DFT results

crystal & space group & system & method & remark & result \\
\hline
otherwise H-covered Si(001)-(2×1) with an in-plane strain of +1.5% & - & reaction Cl* + H* → HCl(g) (recombinative desorption) at the two atoms of one dimer (Si-Cl and Si-H), lateral cell area of 2.44 nm² & RPBE//r²SCAN+rVV10 & not checked against measurements; a bare dimer is flat rather than buckled in some state; on this stretched face a flat dimer may be lower & energy change of reaction, final state = separated products 2.52 eV \\
β-Si3N4 & P63/m & Ge on Si's site next to a vacancy of Si, charge -1, spin 1/2, about C1 symmetry, nucleus: Si with 4 N at 1.69 to 1.75 Å, 1.69 Å from the atom with the most spin & HSE & the isotropic part lacks core polarization & ²⁹Si HFC Axx (principal value of smallest magnitude) 24.2 MHz; middle principal silicon-29 HFC value by magnitude 28.2 MHz; ²⁹Si principal hyperfine coupling constant of largest magnitude 29.7 MHz \\
wurtzite GaN with P on 4.17% of the anion sites & - & stress-free, Ga48P2N46 cell & HSE & not checked against measurements & stiffened longitudinal acoustic velocity along c 8.08 km s⁻¹ \\
bare Mo(110) & - & reaction SiMe3(NHSiMe3) → hmds* + H* (by N-H scission; SiMe3(NHSiMe3) = hexamethyldisilazane), 1.12 nm² cell & r²SCAN+rVV10 & - & N–H separation at the saddle point for the bond that breaks 1.46 Å; lower bound on the magnitude of the imaginary vibrational frequency at the transition state 1344 1/cm \\